crystal & symmetry & case & functional & remark & result \\
\hline
ZrC & Fm-3m & interstitial Mo & r²SCAN & - & Bader charge on Mo 0.98 e; μ(Mo) 0 μB; relaxation volume 27.0 Å3; shortest molybdenum-carbon distance 1.98 Å; shortest molybdenum-zirconium distance 2.49 Å \\
molybdenum interstitial in amorphous Al3O3N & - & net charge 0, mean of the cells & r²SCAN & a learned potential made the glass; an electronic state is unsure & Mo Bader charge, transition-state configuration of migration 0.19 e; total magnetic moment at the transition state of migration 4 μB; closest-atom distance from Mo in the transition-state configuration for migration 2.15 Å; E_strain(TS) of the amorphous host, migration 3.89 eV \\
IrO2 & P4_2/mnm, tetragonal & molybdenum hopping between interstitial positions & r²SCAN & - & Bader atomic charge of molybdenum in the transition-state configuration 1.88 e; local magnetic moment on Mo in the transition state 0.84 μB; saddle-point relaxation volume 15.8 Å3; nearest molybdenum-oxygen distance at the transition state 1.99 Å; nearest molybdenum-iridium distance at the transition state 2.51 Å \\
molybdenum interstitial in amorphous La2Si2O7 & - & net charge +4, mean of the cells & r²SCAN & a learned potential made the glass; a saddle is unconfirmed & Mo Bader charge, transition-state configuration of migration 2.21 e; total magnetic moment at the transition state of migration 2 μB; closest-atom distance from Mo in the transition-state configuration for migration 1.89 Å; E_strain(TS) of the amorphous host, migration 13.60 eV \\